Calculations on a sheet of AgP2BiS6 with HSE06+D3(BJ) (remark: doubtful) yield an ionization potential of 6.93 eV.

Calculations on a sheet of HfTiS6 with HSE06 hybrid DFT (remark: doubtful) yield an ionization potential of 6.32 eV.

Calculations on a sheet of GeTiO3 with r2SCAN meta-GGA yield an ionization potential of 6.03 eV.

Calculations on a sheet of Hf3TiSSe7 (+2% biaxial strain in its plane) with LAK yield an ionization potential of 5.97 eV.

Calculations on a sheet of Re2Se3S (-1.5% biaxial strain in its plane) with DFT (PBEsol) (remark: doubtful) yield an ionization potential of 5.16 eV.

Calculations on a sheet of InSe with DFT (PBE) yield an ionization potential of 5.39 eV.

With DFT (PBEsol), we obtain for a sheet of GeO an ionization potential of 5.60 eV.

With HSE06 hybrid DFT, we obtain for a sheet of GeSn3O4 (remark: doubtful) an ionization potential of 5.88 eV.

Calculations on a sheet of MnBi2Te4 with r2SCAN meta-GGA yield an ionization potential of 5.06 eV.

With DFT (PBE), we obtain for a sheet of CrSBr (-1.2% uniaxial strain in its plane, at right angles to a shortest lattice vector) an ionization potential of 5.85 eV.

With HSE06 hybrid DFT, we obtain for a sheet of As (+2% uniaxial strain in its plane, at right angles to a shortest lattice vector) an ionization potential of 4.42 eV.

With DFT (PBE), we obtain for a sheet of Al6TeS2Se3 (remark: doubtful) an ionization potential of 5.77 eV.

Calculations on a sheet of WMoS4 (-1% uniaxial strain in its plane, at right angles to a shortest lattice vector) with r2SCAN meta-GGA yield an ionization potential of 6.02 eV.

Calculations on a sheet of HfSSe with HSE03 yield an ionization potential of 7.08 eV.

With DFT (PBEsol), we obtain for a sheet of PbO (+2% uniaxial strain along a shortest lattice vector) an ionization potential of 4.69 eV.

With DFT (PBEsol), we obtain for a sheet of GaSe (+2% biaxial strain in its plane) an ionization potential of 5.76 eV.